* Al10Ge2O19 (Cmc21), (021) surface: r2SCAN (remark: may be polar) surface energy σ 1.46 J/m^2